formula  space group  system  functional  remark  work function Φ [eV]
(010)-oriented Ca2CuGe2 surface  C2/m  8.6 Å thick  LDA  -  3.42
Zr3VS8  R-3m  sheet, 2 layers  rVV10  -  6.08
(110)-oriented TiNb2Ru3 surface  P4/mmm  6.4 Å thick  PBEsol  -  4.56
(100)-oriented Ba5Sr4 surface  I4/mmm  7.2 Å thick  vdW-DF-cx  -  0.73
(11-20)-oriented PdWP2 surface  P63/mmc  8.5 Å thick  r²SCAN+SOC  -  4.81
Nb3W  R-3m  (0001) surface, 5.6 Å film  LDA  -  3.89
VRuO3  P-1  (010) surface, 12.7 Å film  PBEsol  doubtful  4.43
(110)-oriented SrCaAg surface  C2/m  12.1 Å thick  HSE06  -  2.52
(11-20)-oriented Mg4Au3Cu surface  R-3m  9.1 Å thick  PBEsol  -  4.03
(001)-oriented WPd4 surface  I4/m  3.8 Å thick  WC  -  4.94
Ag2Cu7  R-3  (11-20) surface, 4.6 Å film  LDA  doubtful: the k-mesh, or the interpolation on it, may be too coarse  4.90
(10-10)-oriented LaScNi2Sn2 surface  P-3m1  15.3 Å thick  MS0  -  4.53
(100)-oriented Ru3CoAl4 surface  I4/mmm  4.2 Å thick  HSE06  -  4.77
ScSbSe  -  (110) film, ~11 Å thick, indexed on the ordered crystal's axes, outermost Sc replaced by Al  HSE06  -  3.72
(10-10)-oriented Sc3CoIn surface  P63/mmc  5.9 Å thick  r²SCAN+rVV10  -  3.72
InSn3  -  (0001) film, ~11 Å thick  PBEsol  -  4.13